According to r2SCAN+rVV10, the band of the O-H stretch of hydrogen-bonded OH bonded to Ge (one mode per cell) at the reacting site after the step Ge-O-H* + HfCl4 → Ge-O-HfCl3* + HCl (earlier: GeCl4 binds at O-H and loses Cl as HCl, then H2O replaces the grafted group's Cl with OH, releasing HCl (three times)) on Q³ α-cristobalite SiO2(101) surface (4.9 SiOH nm⁻²) (cell area 1.6 nm²) (remark: such values missed their lab check in r2SCAN+rVV10; the product may have lower forms; rough for a hydrogen-bonded group) has an anharmonic frequency (Morse estimate) of 3022 cm⁻¹.